DFT results

| Formula | Space group | Method | Shear modulus of elasticity [GPa] | E [GPa] |
|---|---|---|---|---|
| SrMo6Te6 | P-6 | DFT-r2SCAN | 24 | 59 |
| COS | R3m | r²SCAN+rVV10 | 5 | 12 |
| Sc5Te2 | Cmcm | DFT-r2SCAN | 33 | 85 |
| NaZnPO4 (sodium zinc phosphate) | P2_1/c | r²SCAN+rVV10 | 20 | 54 |